Calculated properties

tetragonal ordered Ti₂Ga₂.₅Al₀.₅ [P4/m]
functional: DFT (r2SCAN)
bulk modulus B: 120 GPa

tetragonal Zr₄Fe₄Si₇ [I4/mmm]
functional: DFT (r2SCAN)
bulk modulus B: 158 GPa

orthorhombic ScZr₂ [Cmcm]
functional: DFT (r2SCAN)
bulk modulus B: 82 GPa

monoclinic La₃Au₄In₂ [C2/m]
functional: DFT (r2SCAN)
bulk modulus B: 76 GPa

tetragonal Y₂Ni₃PdAs₄ [P4̄m2]
functional: DFT (r2SCAN)
bulk modulus B: 131 GPa

DyRu4B4 [I41/acd]
functional: DFT (r2SCAN)
bulk modulus B: 259 GPa

rhombohedral Ba₂PtGa [R3m]
functional: r2SCAN+rVV10
bulk modulus B: 16 GPa

SrCaNi2In4 [Amm2]
functional: DFT (r2SCAN)
bulk modulus B: 57 GPa

cubic Y₆MgS₈ [Fm3̄m]
functional: DFT (r2SCAN)
bulk modulus B: 87 GPa

orthorhombic Sc₇SiS₅ [Cmcm]
functional: DFT (r2SCAN)
bulk modulus B: 100 GPa

cubic W₃Ru [Pm3̄n]
functional: DFT (r2SCAN)
bulk modulus B: 320 GPa

Sc4BiSb2Se [P2/m]
functional: DFT (r2SCAN)
bulk modulus B: 71 GPa

tetragonal WO₂ [P4₂/mnm]
functional: r2SCAN+U
bulk modulus B: 260 GPa

monoclinic CaY₂Ni₄Al₂ [C2/m]
functional: DFT (r2SCAN)
bulk modulus B: 91 GPa

orthorhombic La₄ON₃ [Cmmm]
functional: DFT (r2SCAN)
bulk modulus B: 133 GPa

trigonal La₂AgAuGe₂ [P3m1]
functional: DFT (r2SCAN)
bulk modulus B: 80 GPa

tetragonal ZrTiSi [I4/mmm]
functional: DFT (r2SCAN)
bulk modulus B: 134 GPa

hexagonal TmFe₆Sn₆ [P6/mmm]
functional: DFT (r2SCAN)
bulk modulus B: 105 GPa

hexagonal IrAl₃ [P6₃/mmc]
functional: DFT (r2SCAN)
bulk modulus B: 165 GPa

orthorhombic AgF₂ [Cmce]
functional: r2SCAN+rVV10
bulk modulus B: 63 GPa

triclinic C₄H₅IN₄O₂ [P1̄]
functional: r2SCAN+rVV10
bulk modulus B: 15 GPa

rhombohedral V₂PdC [R3̄m]
functional: DFT (r2SCAN)
bulk modulus B: 219 GPa

hexagonal CaAuGa [P6̄m2]
functional: DFT (r2SCAN)
bulk modulus B: 63 GPa

orthorhombic LaYGa₂ [Amm2]
functional: DFT (r2SCAN)
bulk modulus B: 58 GPa

cubic MnF₂ [Fm3̄m]
functional: r2SCAN+U
bulk modulus B: 116 GPa
experiment: MnF2 (rutile, P42/mnm): bulk modulus 88.8 GPa (300 K, adiabatic, Hill average of single-crystal constants, pulse ultrasonic)

tetragonal TaPd₈ [I4/mmm]
functional: DFT (r2SCAN)
bulk modulus B: 199 GPa

orthorhombic ordered YAs₀.₇₅P₀.₂₅ [Cmmm]
functional: DFT (r2SCAN)
bulk modulus B: 83 GPa

BaSe3 [Pc]
functional: r2SCAN+rVV10
bulk modulus B: 28 GPa

Fe2Rh4ZnAl [P4/mmm]
functional: DFT (r2SCAN)
bulk modulus B: 216 GPa

orthorhombic BaCaSn₃ [Cmce]
functional: DFT (r2SCAN)
bulk modulus B: 34 GPa

monoclinic NaInI₄ [P2₁/c]
functional: r2SCAN+rVV10
bulk modulus B: 10 GPa

orthorhombic YCoGa [Pnma]
functional: DFT (r2SCAN)
bulk modulus B: 80 GPa